Computed values

| formula | space group | functional | electronic density of states near the Fermi level (within about 0.4 eV) [states/eV per atom] | spin polarisation near the Fermi level [%] | largest atomic spin magnetic moment [μB] | observed |
|---|---|---|---|---|---|---|
| Fe2O3 | R-3c | DFT (PBEsol) | 0.742 | -78.84 | 0.854 | Fe2O3 (α, corundum, R-3c): ordered moment = 5 μB (for Fe, approximate, neutron diffraction) |